Crystal, System, Theory, Remark, Bader charge on the attacked C atom [e], Bader charge of the leaving carbon [e], AIM charge on the bromine atom from the reactant molecule [e], AIM charge on the hydrogen atom being transferred [e]
C₉₆H₅₄ model of a-C:H at 36 at% H, "reaction C-C + HBr → C-Br + H-C of one molecule with one C-C bond, at one 1.58 Å bond picked as typical, with the attacked C bonded to 2 H and 2 C, and the leaving C to 1 H and 3 C at angles of 101°, 106° and 113° to the bond, at the transition state", r²SCAN+rVV10, the glass is a bond-switching model; the highest of 2 saddles, -0.15, 0.01, -0.35, 0.24